With AM05, we obtain for Mn3Ge [P63/mmc] (remark: doubtful) a DOS near E<sub>F</sub> (about ±0.2 eV) of 1.207 states/eV per atom and a spin polarization near the Fermi level of 48.36 %.

With vdW-DF-cx, we obtain for Ni1 Ru1 Si4 [R-3m] (under an applied pressure of 8 GPa) a DOS near E<sub>F</sub> (about ±0.2 eV) of 0.329 states/eV per atom.

With rev-vdW-DF2, we obtain for cubic BaBiO<sub>3</sub> [Fm-3m] a DOS near E<sub>F</sub> (about ±0.2 eV) of 0.075 states/eV per atom.

With DFT-PBEsol, we obtain for As1 Hg2 I1 [R3m] ((0001) plane strained biaxially by -0.8%) a DOS near E<sub>F</sub> (about ±0.2 eV) of 0.098 states/eV per atom, a strain energy of 1.233 meV/atom and an average of the two in-plane principal stresses (tension taken as positive) of -0.734 GPa.